| Compound | Symmetry | Functional | Result |
|---|---|---|---|
| zirconium titanium tin oxide Zr₂TiSnO₈ | Pmma, orthorhombic | DFT-HSE06 | average distance from Sn to its 6 nearest neighbors 2.081 angstrom |
| Sn5PbSe8 | C2/m | rVV10 | average distance from Sn to its 6 nearest neighbors 2.965 angstrom; average distance from Pb to its 6 nearest neighbors 3.044 angstrom |